Calculated properties

compound	symmetry	system	functional	remark	E_form [eV]
Ge2SSe	No. 31	neutral S_Se, 32-atom supercell, elemental reference states	MACE-MPA-0 (machine-learned potential)	doubtful: it includes the strain energy of another functional's geometry	-0.09